Calculated properties

compound  space group  case  method  remark  relative energy taking the P-3m1 atomic ordering with 29% unlike-species pairs as zero [meV atom⁻¹]
Y2Ge2Te5  P3m1  P3m1 order with 36% unlike pairs  optB88-vdW  doubtful: it includes the strain energy of another functional's geometry  4.792